First-principles data

Within r2SCAN, CaTaNbO4 (Pma2, orthorhombic) is found to have a theoretical density of 7.16 g/cc, an E_compound − E_competing phases of 21 meV/atom and an E_coh of 6.89 eV/atom.